DFT results

## W3MoSe6S2 in P3m1
r2SCAN+rVV10 results
mean Bader basin volume V_Bader of W: 13.8 Å3
mean Bader basin volume V_Bader of Mo: 13.6 Å3
mean Bader basin volume V_Bader of Se: 23.5 Å3
mean Bader basin volume V_Bader of S: 21.8 Å3

## TmBe13 in Fm-3c
r²SCAN results
remark: 4f levels left out
calculated electronic band gap: 0.00 eV

## ZrRu₄Sn₃ intermetallic in I4/mmm
r²SCAN results
interband imaginary permittivity ε″ at 3 eV: 18
interband imaginary permittivity ε″ at 5 eV: 12

## NaPSe₄ in Ama2
r2SCAN+rVV10 results
electron effective mass m*: 0.15 m₀

## CoPt2Zn in P4/mmm
r²SCAN results
V/N: 13.8 Å³/atom

## sodium scandium indium selenide (Na₂ScInSe₄) in P2/m
r²SCAN results
hull distance: 17 meV per atom
cohesive energy per atom: 3.75 eV per atom
density: 4.59 g/cm³

## Sc₄RuAu₃ intermetallic in P4/mmm
r²SCAN results
per-atom electron population of the occupied Sc(3d) states: 1.8
centroid of the occupied Sc 3d PDOS (EF = 0): -2.37 eV
per-atom electron population of the occupied Ru(4d) states: 7.5
centroid of the occupied Ru 4d PDOS (EF = 0): -2.09 eV
per-atom electron population of the occupied Au(5d) states: 9.6
centroid of the occupied Au 5d PDOS (EF = 0): -5.29 eV

## Sr3B6O11(OH)2 in P-1
r²SCAN results
energy separation between the two highest valence bands: 0.00 eV

## barium indium bismuth antimonide (Ba₂In₂Bi₂Sb) in C2/m
r2SCAN+rVV10 results
V/N: 35.1 Å³/atom

## C₉H₂₄Al₂N₂ in P2/c
HSE results
calculated electronic band gap: 6.28 eV

## Sr₂Pd₃In intermetallic in P6₃/mmc
r²SCAN results
interband imaginary permittivity ε″ at 3 eV: 11
interband imaginary permittivity ε″ at 5 eV: 4.4

## TiSbTe in Immm
HSE results
calculated electronic band gap: 0.00 eV

## sodium chromium uranium oxide (Na₄Cr₃UO₁₄) in P1̄
r²SCAN results
Pugh's ductility index (B/G): 1.99
longitudinal speed of sound: 3.75 km/s
transverse acoustic velocity: 2.06 km/s
vm: 2.30 km/s
Debye temperature (ΘD): 281 K
κL,min: 0.74 W/(m·K)

## C30H12F6N2O2S4 in P-1
r2SCAN+rVV10 results
nearest-neighbour C–H distance: 1.08 Å
nearest-neighbour C–O distance: 1.23 Å
nearest-neighbour C–N distance: 1.32 Å
nearest-neighbour C–F distance: 1.35 Å
closest C–C contact distance: 1.38 Å
nearest-neighbour C–S distance: 1.71 Å

## TlLaSe2 in R-3m
r2SCAN+rVV10 results
V/N: 31.7 Å³/atom

## Sc₅HfRu₆ intermetallic in Immm
r²SCAN results
interband imaginary permittivity ε″ at 3 eV: 12
interband imaginary permittivity ε″ at 5 eV: 12

## barium rhodium antimonide (BaRh₅Sb₃) in Cmcm
r²SCAN results
per-atom electron population of the occupied Ba(5p) states: 6.0
centroid of the occupied Ba 5p PDOS (EF = 0): -13.67 eV
per-atom electron population of the occupied Rh(4d) states: 8.5
centroid of the occupied Rh 4d PDOS (EF = 0): -2.37 eV
per-atom electron population of the occupied Sb(5s) states: 1.5
centroid of the occupied Sb 5s PDOS (EF = 0): -10.24 eV

## BaZrPt in P4/nmm
r²SCAN results
density of states at the Fermi level with spin-orbit coupling: 0.89 per eV per atom

## ZnRa₂TeO₆ in Fm3̄m
r²SCAN results
electron effective mass m*: 0.21 m₀

## C₁₀H₈N₂O₄S in P1̄
r2SCAN+rVV10 results
stiffness coefficient c44: 16.0 GPa
stiffness coefficient c55: 8.1 GPa
stiffness coefficient c66: 5.5 GPa
stiffness coefficient c14: 1.8 GPa
stiffness coefficient c15: 2.1 GPa
stiffness coefficient c16: -0.4 GPa

## barium chromium tin oxide (Ba₃CrSn₂O₉) in C2/m
r2SCAN+U results
valence-band separation Ev1 − Ev2 within the VBM spin channel: 0.01 eV

## cesium lithium plutonium bromide (Cs₃LiPu₂Br₉) in P3̄m1
r2SCAN+U results
nearest-neighbour Li–Br distance: 2.75 Å
nearest-neighbour Pu–Br distance: 2.87 Å
nearest-neighbour Cs–Br distance: 3.97 Å

## Y₃Sn₅Bi₂ intermetallic in Cmmm
r2SCAN+rVV10 results
unscreened free-carrier plasma energy ħω_p: 4.30 eV
smallest principal value of unscreened ħω_p: 2.75 eV
lowest plasmon frequency: 13.77 eV
negative of the ratio of the real to the imaginary part of the permittivity at 633 nm: 0.38
αs (opaque sample): 31 %
light transmittance τv of a 10 nm layer: 18 %

## NiRe₂O₈ (nickel(II) perrhenate) in C2/m
r2SCAN+U+rVV10 results
Re quadrupolar coupling constant CQ (absolute value): 370 MHz
highest zero-field quadrupole resonance frequency of the Re nuclei: 98.0 MHz